DFT results

ScCu2InS4 (space group I-4); MACE-MPA-0 (machine-learned potential); volume per atom: 21.7 Å³/atom
PdNiSn2 (space group Pmn21); SCAN; density of states within about 0.2 eV of the Fermi energy: 0.253 states/eV per atom
NaCl-type SrS; DFT-r2SCAN; calculated E<sub>g</sub>: 2.90 eV; vs measured: band gap = 4.3 eV (face-centred cubic)
TiSiO<sub>4</sub> (space group F-43m), same cell size and shape as ZrSiO<sub>4</sub>; DFT-PBEsol; G<sub>H</sub>: 32.92 GPa; Young's modulus (Voigt–Reuss–Hill average): 84.71 GPa; elastic stiffness c11: 98.66 GPa; elastic stiffness c12: 49.84 GPa; elastic stiffness c44: 40.23 GPa
NaK<sub>3</sub>Te<sub>2</sub>O<sub>8</sub> (space group P-3m1); DFT-PBEsol; calculated minimum direct band gap: 2.566 eV
Hf<sub>2</sub>Mg<sub>3</sub>O<sub>7</sub> (space group Cmc2<sub>1</sub>); PBE0; calculated E<sub>g</sub>: 6.95 eV
Zn<sub>3</sub>AuNi<sub>3</sub>Pt (space group P-4m2); PET-OMat-S (machine-learned potential); formation energy: -0.22 eV per atom
In<sub>2</sub>AsSb (space group P-4m2); SevenNet-l3i5 (machine-learned potential); volume per atom: 33.0 Å³/atom
HfSiO<sub>4</sub> (space group F-43m); DFT-PBEsol; relative permittivity ε<sub>r</sub> (electronic contribution, averaged over directions): 2.243; n<sub>avg</sub> (long-wavelength limit, mean over directions): 1.498; birefringence Δn (n<sub>e</sub> − n<sub>o</sub>): 0.000; vs measured: HfSiO4 (phase not stated): electronic permittivity = 3.8
NaPb (space group P4/mmm); rSCAN (remark: doubtful); avg. Fermi velocity v<sub>F</sub>: 11.20 10⁵ m/s
SnTaSe<sub>4</sub>, isolated sheet, biaxially strained in plane by +1.2%; revPBE; work function: 5.11 eV
double perovskite WZnSr<sub>2</sub>O<sub>6</sub> (space group P2<sub>1</sub>/c), (001) in-plane biaxial strain of +1%; DFT (LDA); largest O–ligand distance in the first coordination shell: 2.099 Å; ε<sub>zz</sub> (z normal to the (001) plane): -1.060 %
Cd<sub>5</sub>S<sub>3</sub>Se<sub>2</sub> (space group R3m), (0001) in-plane biaxial strain of +2%; Stillinger-Weber (force field); volume per atom: 26.7 Å³/atom
MoTe<sub>2</sub>, isolated sheet, biaxially strained in plane by -2.4%; PET-OMat-S (machine-learned potential); E(ε) − E(0): 14.11 meV/atom; mean in-plane 2D stress (positive = tensile): -2.744 N/m
SnTiHf<sub>2</sub>O<sub>8</sub> (space group P2); SevenNet-0 (machine-learned potential); B<sub>0</sub>: 181 GPa
PtVSi (space group F-43m); DFT-PBEsol; density of states within about 0.2 eV of the Fermi energy: 0.803 states/eV per atom; avg. Fermi velocity v<sub>F</sub>: 1.571 10⁵ m/s; spin polarisation of the electronic states near the Fermi level: 95.41 %; largest single-site spin moment (m<sub>max</sub>): 0.975 Bohr magnetons